{"compound": "α-cristobalite SiO2(101) surface with 4.9 single silanol groups per nm²", "system": "band of the O-H stretch of OH bonded to Si (one mode per cell) at the reacting site after the step O-HfCl3* + H2O → O-HfCl2(OH)* + HCl (earlier: HfCl4 binds at O-H and loses Cl as HCl), 1.6 nm² supercell", "method": "r2SCAN+rVV10", "remark": "the product may have lower forms", "mean length of the stretching bonds [Å]": 0.963, "Cartesian force constant between the bond's two atoms (along the bond) [eV/Å²]": 49.4}
{"compound": "β-Si3N4(0001) with 6.0 NH2 and 6.0 NH per nm²", "system": "band of the antisymmetric N-H stretch of weakly hydrogen-bonded NH2 bonded to Si (4 modes per cell) at the reacting site before the step N-H* + Hf(MeCp)2Me(OMe) → N-Hf(MeCp)2(OMe)* + CH4, 1.5 nm² cell", "method": "PBEsol", "mean length of the stretching bonds [Å]": 1.023}
{"compound": "chlorinated α-Al2O3(0001), with 5.1 terminal Cl and 5.1 bridging OH per nm²", "system": "band of the antisymmetric Al-O stretch of OH bonded to three Al (mixed with the skeletal bend at OH bonded to three Al; motion of the slab's own bonds; 7 modes per cell), 1.4 nm² cell", "method": "r2SCAN+rVV10", "mean length of the stretching bonds [Å]": 1.845, "Cartesian force constant between the bond's two atoms (along the bond) [eV/Å²]": 8.7, "share of the named motion in the band [%]": 53}
{"compound": "hydroxylated m-HfO2(-111) (2.3 terminal OH and 2.3 μ-OH per nm²)", "system": "band of the O-H stretch of OH bonded to Hf and Zn (one mode per cell) at the reacting site after the step O-H* + ZnEt2 → O-ZnEt* + C2H6, 1.3 nm² supercell", "method": "PBEsol", "remark": "the product may have lower forms", "mean length of the stretching bonds [Å]": 0.976}